DFT results

Within PBEsol, Ba2BiNbO6 (P4/mmm, tetragonal) (remark: doubtful: it includes the strain energy of another functional's geometry) is found to have an enthalpy of formation of -2.4 eV per atom. Within PBEsol, B2AsSb (R3m, rhombohedral) (-2% uniaxial strain along [0001]) is found to have an E_strain of 5.691 meV/atom and a longitudinal stress in uniaxial tension (+) or compression (−) of -5.733 GPa. Pb2NbTiO6 (P4/mmm, tetragonal) (+3.6% biaxial strain in the (110) plane) was studied in LDA (remark: doubtful: the k-mesh, or the interpolation on it, may be too coarse), where its electronic density of states near the Fermi level (within about 0.2 eV) equals 0.243 states/eV per atom. Ge2Al2Te5 (P-3m1, trigonal) was studied in LDA, where its V/N equals 26 Å³/atom.